Simulation summary

PBEsol predicts that BiIn₂Ag₉ [#10] has a mean distance from the Bi site to its 12 nearest neighbours of 3.017 Å.